{"compound": "Ba3SrNi4F16 (barium strontium nickel fluoride)", "space_group": "#8", "method": "PBE+U", "net magnetization [μB/atom]": 0.00}
{"compound": "K2Ge2Br3I3", "space_group": "#8", "method": "DFT-PBEsol", "density ρ [g/cm^3]": 3.738, "mean nearest-neighbour distance [Å]": 2.826, "lattice parameter along the a axis [Å]": 8.126, "cell length b [Å]": 8.065, "unit-cell parameter c [Å]": 11.47, "conventional-cell β [°]": 93.76}
{"compound": "Co-Ag-Al compound CoAgAl2", "space_group": "#123", "system": "(001) plane strained biaxially by -2.4%", "method": "DFT-PBEsol", "lattice strain perpendicular to the (001) planes [%]": 4.018}
{"compound": "K2AuAs (potassium gold arsenide)", "space_group": "#63", "system": "(001) plane strained biaxially by -1%", "method": "DFT-PBEsol", "remark": "without LO-TO splitting", "ω_max(Γ) [cm^-1]": 218}
{"compound": "Ga4Al2P5As", "space_group": "#25", "system": "pressure: 2 GPa", "method": "r²SCAN0+D4", "computed bandgap energy [eV]": 2.89}
{"compound": "chalcopyrite copper aluminum disulfide", "method": "PBE+D3(BJ)", "formation energy from the elements [eV per atom]": -0.88}
{"compound": "ZrMoO5 (zirconium molybdenum oxide)", "space_group": "#6", "system": "+1% biaxial strain parallel to (010), zero out-of-plane strain", "method": "DFT-PBE", "remark": "doubtful: the k-points may have missed a band edge, or a crossing of bands", "m_e* [m_e]": 0.75}
{"compound": "Mg2TlInH6 (magnesium thallium indium hydride)", "space_group": "#123", "system": "+3.6% biaxial strain parallel to (100), zero out-of-plane strain", "method": "HSE06@PBE", "computed bandgap energy [eV]": 0.82}
{"compound": "Ag-Cd compound Ag2Cd", "space_group": "#139", "system": "+1.5% biaxial strain parallel to (001), zero out-of-plane strain", "method": "DFT-PBEsol", "remark": "without LO-TO splitting", "ω_max(Γ) [cm^-1]": 128}
{"compound": "In4Ga4P5As3", "space_group": "Cm", "system": "-0.8% uniaxial strain along [010]", "method": "DFT-PBE", "elastic strain energy [meV/atom]": 0.504, "uniaxial stress σ (positive in tension) [GPa]": -0.768}
{"compound": "HgSiSb2", "space_group": "R3m", "method": "DFT-PBE", "volume per atom [Å³/atom]": 32.1}
{"compound": "GaAl5N3P3", "space_group": "Cm", "system": "+1% biaxial strain in the (001) plane, other dimensions held", "method": "DFT-PBEsol", "m_e* [m_e]": 0.24}
{"compound": "HfTa2NbN4 (hafnium tantalum niobium nitride)", "space_group": "#156", "system": "ordered P3m1 structure with 10% unlike-atom pairs", "method": "DFT-PBEsol", "formation energy from the elements [eV per atom]": -1.45}
{"compound": "CuMnV2Te7 (copper manganese vanadium telluride)", "space_group": "#5", "method": "DFT-PBE", "density of states within about 0.4 eV of the Fermi energy [states/eV per atom]": 0.629, "spin polarization near E_F [%]": 5.79, "largest atomic spin magnetic moment [μB]": 3.364}
{"compound": "KTiPBr2", "space_group": "#187", "method": "DFT-PBE", "density of states within about 0.2 eV of the Fermi energy [states/eV per atom]": 0.235}
{"compound": "Zn-Co compound ZnCo", "space_group": "#221", "method": "DFT (LDA)", "net magnetization [μB/atom]": 0.28}